r2SCAN+rVV10 with HSE06 band edges predicts that a tetragonal ZnIn₂Se₄(100)/cubic ZnSe(100) junction, coincidence cell 2 has a valence offset (film less substrate) of -0.126 eV and a conduction offset (film less substrate) of -0.652 eV.